DFT results

Calculations on a Ga atom (with a share of the trapped electrons; neighbours O at 1.88, 1.90 and 1.91 Å; nearest metal Ga at 2.41 Å; 4.21 Å from the defect) at interstitial H (charge -1; as a hydroxyl; nearest metals Zn at 2.2 Å, Zn at 2.5 Å, Ga at 2.7 Å, Ga at 2.8 Å and Ga at 3.0 Å) in amorphous GaZnO_x (Ga/Zn = 1/1) with r²SCAN ΔSCF (remark: not checked against measurements; a learned potential made the glass; metals trap two of the electrons; without the cell's charged background, about 0.2 eV higher per unit of positive charge) yield a ΔBE(Ga 2p) relative to the Ga mean in the defect-free film of -0.80 eV.

With r²SCAN ΔSCF, we obtain for a Ga atom (with a share of the trapped electrons; neighbours O at 1.84, 1.89 and 1.91 Å; nearest metal In at 2.85 Å; 1.7 Å from the defect) at an O vacancy (charge 0; the missing O was bonded to 1 In, 1 Ga and 1 Zn; nearest metals Ga at 1.7 Å, In at 1.8 Å, Zn at 1.9 Å, Ga at 3.7 Å and In at 4.0 Å) in amorphous indium gallium zinc oxide with an atomic ratio of In:Ga:Zn = 1:2:1 (remark: not checked against measurements; a learned potential made the glass) a ΔBE(Ga 2p) relative to the Ga mean in the defect-free film of -0.12 eV.